Computed values

We ran r2SCAN+rVV10 on Cu_3/W2N(001), tetragonal β-Mo2N prototype, unterminated (lowest-energy structure found, unreacted with the surface) (remark: this method missed its lab check; the program warned about an electronic state; the slab's magnetism may be an artefact; the surface is metastable, as it has a lower form) and found that its binding energy per atom against isolated adatoms (positive if bound) is -0.01 eV and its energy to detach one atom as an isolated adatom is 0.52 eV.
We ran r2SCAN ΔSCF on r2SCAN+rVV10 geometries on an O atom (bonded to V) of gaseous trichlorooxovanadium (VOCl3) (one molecule in free space) (remark: its lab check passed, but lacked some of these elements) and found that its core-level O 1s binding energy (from the vacuum level, calibrated to one measured line) is 538.46 eV, its core-level O 1s binding-energy shift (relative to O bonded to 2 H in gaseous H2O) is -1.44 eV, its initial-state part of the O 1s shift (relative to O bonded to 2 H in gaseous H2O) is 1.81 eV and its final-state (screening) part of the O 1s shift (relative to O bonded to 2 H in gaseous H2O) is -3.25 eV.